First-principles data

Q: What does HSE06 give for a (001)-oriented slab of TiPd2 (≈9-Å-thick layer)?
A: The density of states within about 0.2 eV of the Fermi level is 0.649 states/eV per atom.